Computed values

A Cl atom (in Cl3H2NW; bonded to W; one of 3 alike) of the adsorbed product of the step O-WCl4* + NH3 → O-WCl3(NH2)* + HCl (earlier: WCl5 binds at O-H and loses Cl as HCl) on silanol-terminated SiO2 (α-cristobalite, (101) face) with 4.9 single ≡Si–OH sites per nm² (coverage = 0.61/nm2) was studied in PBEsol ΔSCF on r²SCAN+rVV10 geometries (remark: its lab check passed, but had no case like this; the product may have lower forms), where its BE(Cl 2p3/2) relative to E_vac of the surface prior to adsorption (single-line experimental calibration) equals 204.37 eV. A Cl atom (bonded to W; Cl-W 2.26 Å) of intact adsorbed WOCl4 on Ir(111), with a quarter layer of O in fcc hollows (2×2) (coverage 0.98 per nm²) was studied in r²SCAN ΔSCF on r²SCAN+rVV10 geometries (remark: its lab check passed, but had no case like this; partly dissociated, with a bond stretched by over 18%; at best metastable, as a reacted form is lower; a bond of the surface opens), where its BE(Cl 2p3/2) relative to the Fermi edge with single-line experimental calibration equals 198.16 eV.